First-principles data

We ran DFT (LDA) on a (100) film of YZrGe (about 8 Å thick (on the ordered crystal's own axes)) and found that its electronic density of states near the Fermi level (within about 0.2 eV) is 1.043 states/eV per atom.
We ran PET-OMat-S (machine-learned potential) on MnCrCo₂Ge₂ (C2/m, monoclinic) and found that its cell volume per atom is 12.3 Å3/atom.
When the (101) Cu₂P surface (P4/nmm, tetragonal) (12.2 Å thin film) is calculated with DFT (r2SCAN), the mean nearest-neighbour (NN) spacing is 2.282 Å, the z_max − z_min of the slab's atomic positions is 10.65 Å and the smallest interatomic separation is 2.227 Å.
When Ru₂CuZn₉ (P4/mmm, tetragonal) is calculated with optPBE-vdW, the electronic density of states near the Fermi level (within about 0.4 eV) is 0.406 states/eV per atom.